At the G0W0 with the Bethe-Salpeter equation (from r2SCAN) level, RbLaO2 (R-3m) shows a theoretical optical band gap (G0W0-BSE) of 4.86 eV, a lowest direct excitonic transition energy from G₀W₀ and the Bethe–Salpeter equation of 4.86 eV and a theoretical exciton binding energy included in the optical gap of 0.57 eV.
According to G0W0 with the Wannier-Mott model (from r2SCAN), Na<sub>2</sub>BaSe<sub>2</sub> (No. 164) (remark: with the binding by the Wannier-Mott model) has a theoretical optical band gap (G0W0-BSE) of 4.20 eV.
At the G0W0 with the Bethe-Salpeter equation (from r2SCAN) level, CsScMo<sub>2</sub>O<sub>8</sub> (No. 164) shows a theoretical optical band gap (G0W0-BSE) of 4.44 eV, a lowest direct excitonic transition energy from G₀W₀ and the Bethe–Salpeter equation of 4.45 eV and a theoretical exciton binding energy included in the optical gap of 1.96 eV.
According to G0W0 with the Bethe-Salpeter equation (from r2SCAN), Cs<sub>3</sub>PO<sub>4</sub> (No. 121) (remark: estimated for the indirect exciton, with the direct one at 5.56 eV) has a theoretical optical band gap (G0W0-BSE) of 5.43 eV.